{"compound": "RuPd", "space_group": "P4/mmm", "method": "LAK", "density of states within about 0.4 eV of the Fermi level [states/eV per atom]": 1.460, "Drude plasma energy (mean over directions) [eV]": 7.423, "Drude plasma energy (in the basal plane) [eV]": 7.423, "Drude plasma energy (along c) [eV]": 7.425, "resistivity times mean free path, ρλ (mean over directions) [10⁻¹⁶ Ω m²]": 4.788, "resistivity times mean free path, ρλ (in the basal plane) [10⁻¹⁶ Ω m²]": 5.138}
{"compound": "MnCoPtNi", "system": "(110) film, about 8 Å thick (on the ordered crystal's own axes), with Fe for the outermost Mn", "method": "DFT-r2SCAN", "net moment [μB per atom]": 1.62}
{"compound": "GaAl5N6(10-10) slab", "space_group": "P31m", "system": "4.7 Å slab", "method": "DFT-PBE", "electron affinity [eV]": 3.50}
{"compound": "Ga3Se2S", "space_group": "Cm", "method": "HSE06@PBE", "theoretical widest gap near the Fermi level [eV]": 1.742, "theoretical gap between filled and empty levels [eV]": 1.742}
{"compound": "LiBiO3", "space_group": "R-3c", "method": "DFT-PBE", "lattice constant a [Å]": 5.456, "lattice constant c [Å]": 14.46}
{"compound": "Ge3Si", "space_group": "P1", "system": "arsenic replacing germanium (AsGe) (site 1 of 9), 1 in every 27 substituted", "method": "DFT-PBEsol", "substitution energy [eV]": 0.57}
{"compound": "Sn3Ge5", "space_group": "P3m1", "system": "neutral tin vacancy (VSn) (next to 4 Sn), 32-site supercell, μ_Sn at the Sn-rich limit", "method": "DFT-r2SCAN", "remark": "doubtful: it includes the strain energy of another functional's geometry", "defect formation energy [eV]": 1.35}
{"compound": "Mg3Cd", "system": "(111) film, about 13 Å thick", "method": "RPBE", "work function [eV]": 3.31}